Q: What does r²SCAN give for Ti3Se5 in C2/c (+3.6% uniaxial strain along [010])?
A: The maximum distance from Se to its first-shell neighbors is 2.660 angstrom and the mean transverse normal strain is -0.842 %.

Q: What does MVS give for Al4ZnAs4S in R3m, #160?
A: The calculated smallest valence-to-conduction band gap at the same k-point is 2.369 eV.